Simulation summary

Q: What does r2SCAN+U give for Ac2MnPtO6 (P21/c)?
A: The net magnetic moment μ is 0.00 μB per atom.